Computed values

Cr impurity in SiTi [Pnma, no. 62] (rich limits from the elemental reference phases or the onset of spontaneous vacancy formation, neglecting secondary compound phases) was studied in RPBE on r2SCAN geometries (remark: the same calculation in r2SCAN missed its lab check), where its Q (V_Ti mechanism, equilibrium, Ti-rich, from the most stable site) equals 6.70 eV and its Q (V_Ti mechanism, equilibrium, Si-rich, from the most stable site) equals 4.35 eV.
Within r2SCAN, Zr impurity in B2Ti [P6/mmm, no. 191] (rich limits from the elemental reference phases or the onset of spontaneous vacancy formation, neglecting secondary compound phases) (remark: this method missed its lab check; may not be converged with the cell's size; this route is in doubt) is found to have a Q (V_Ti mechanism, equilibrium, Ti-rich, from the most stable site) of 11.53 eV and a Q (V_Ti mechanism, equilibrium, B-rich, from the most stable site) of 8.17 eV.
Dissolved Cr in TiSi2 [Cmcm] (rich limits set by the pure elements or spontaneous vacancies, ignoring other compounds) was studied in RPBE on r2SCAN geometries (remark: the same calculation in r2SCAN missed its lab check; this route is in doubt), where its Q (V_Ti mechanism, equilibrium, Ti-rich, from the most stable site) equals 8.06 eV and its Q (V_Ti mechanism, equilibrium, Si-rich, from the most stable site) equals 5.32 eV.